Calculated properties

AuHf₅Pt₄ in P4/mmm by DFT-PBEsol => energy of formation -0.85 eV/atom
BiVSe4 in C2/m by r2SCAN+D3(BJ) => energy of formation -0.46 eV/atom
C₇H₆N₄Se in P1̄ by DD-r2SCANH => calculated smallest direct gap 3.901 eV
AlGaNb₆ in Pm3̄ by DFT-r2SCAN => volume 17.3 Å³/atom